| formula | symmetry | method | remark | lowest q = 0 optical phonon frequency ν$_{opt}$ (minus sign if imaginary) [cm⁻¹] |
|---|---|---|---|---|
| ZnSrAsF | #129 | DFT-LDA | doubtful | 75.33 |